Calculated properties

Calculations on the reaction GeH4(g) → GeH3* + H* (dissociative adsorption) at the two atoms of one dimer (bare Ge and bare Ge) on otherwise Cl-saturated Ge(001)(2×1) (2.56 nm² slab cell) with rev-vdW-DF2//r2SCAN+rVV10 (remark: r2SCAN+rVV10 missed its lab check on barriers) yield an E_a from the adsorbed state of 1.07 eV and an energy of the transition state above the separated reactants of 0.48 eV. With optB88-vdW//r2SCAN+rVV10, we obtain for the reaction HexSH → C6H13S* + H* (by S-H scission, opening one of the surface's Si-O bonds; HexSH = hexanethiol) on amorphous SiO2 with 4.1 OH/nm² (lateral cell area: 1.45 nm²) (remark: r2SCAN+rVV10 missed its lab check on barriers; a lower path may exist; one patch of a glass that a learned potential made; the saddle covers only part of the step; the slab has a lower form) an activation barrier relative to the adsorbed state of 1.68 eV and a saddle-point energy relative to the isolated reactants of 0.38 eV. With r2SCAN+rVV10, we obtain for the etch step (*Si)GeF3 + *Si-F → *Si + *Si + GeF4(g) (GeF4 leaving, with a neighbour's F; once the site has reacted with 2 F2) on Si0.5Ge0.5(100)-(2×1), with one F on each dimer atom (at a site where one Ge atom starts bonded to F at 1.70, F at 1.74, F at 1.75, Si at 2.38 Å, 1.22 nm² cell) (remark: this method missed its lab check on barriers; a higher saddle may lie on the way; a lower path may exist; one random arrangement of the alloy; other bonds change too; the saddle covers only a later part of the step) an E_a of 2.54 eV and an overall activation barrier including product desorption (maximum energy increase from any state to a subsequent one) of 2.63 eV. With HSE06-D3(BJ)//r2SCAN+rVV10, we obtain for the reaction O-H* + Ta(NMe2)5 → O-Ta(NMe2)4* + HNMe2 (first ligand exchange) on hydroxylated monoclinic HfO2(-111), with 2.3 terminal OH and 2.3 bridging OH per nm² (1.31 nm² cell) (remark: r2SCAN+rVV10 missed its lab check on barriers; a barrierless path may exist) an E_a from the adsorbed state of 0.09 eV, an energy of the transition state above the separated reactants of -1.62 eV, an E_a,rev (from adsorbed products) of 0.55 eV and an effective energy barrier including the desorption step (largest climb from any state to any later state) of 0.81 eV.